Computed values

r2SCAN+rVV10 gives the band of the bend of OH bonded to Si (mixed with the motion of the slab's own bonds; the higher in wavenumber of 2 such; one mode per cell) at the reacting site before the step O-H* + SiPh(OMe)3 → O-SiPh(OMe)2* + MeOH on amorphous SiO2 with 4.1 OH per nm² (1.5 nm² cell) (remark: one small patch, and a learned potential made the glass; less sure, as it couples to atoms that were held) a contribution of the assigned motion to the band of 66 %.